Simulation summary

When substitutional bismuth on the nickel site in Ni3Si (Pm-3m, cubic) (chemical-potential range limited by precipitation of the pure elements or by vacancies forming spontaneously, without other compounds as competing phases) is calculated with RPBE on r²SCAN geometries (remark: not checked against measurements), the dissolution energy of Bi from bulk Bi (Ni-rich) is 3.89 eV and the dissolution energy of Bi from bulk Bi (Si-rich) is 3.32 eV. When Bi on N's site in Nb4N3 (I4/mmm) (the lowest of the inequivalent sites, rich limits set by the pure elements or spontaneous vacancies, ignoring other compounds) is calculated with RPBE on r²SCAN geometries (remark: not checked against measurements), the dissolution energy of Bi from bulk Bi (Nb-rich) is 8.45 eV and the dissolution energy of Bi from bulk Bi (N-rich) is 10.28 eV. We ran PBEsol on r²SCAN geometries on Pd on C's site in ZrC (Fm-3m) (rich limits set by the pure elements or spontaneous vacancies, ignoring other compounds) (remark: not checked against measurements) and found that its dissolution energy of Pd from bulk Pd (Zr-rich) is 2.50 eV and its dissolution energy of Pd from bulk Pd (C-rich) is 3.46 eV. We ran optB86b-vdW on r²SCAN geometries on Ge on Al's site in Ru2Al3 (I4/mmm) (the lowest of the inequivalent sites, rich limits set by the pure elements or spontaneous vacancies, ignoring other compounds) (remark: not checked against measurements) and found that its dissolution energy of Ge from bulk Ge (Ru-rich) is -0.61 eV and its dissolution energy of Ge from bulk Ge (Al-rich) is 0.50 eV.